Calculated properties

Q: What does DFT (PBE) give for lanthanum orthotantalate (P-4m2, tetragonal) (remark: doubtful)?
A: The conduction-band effective mass is 0.87 m_e.

Task: estimate the r2SCAN meta-GGA result for ScIn3O6 (R3, rhombohedral).
Answer: computed band-gap energy 2.77 eV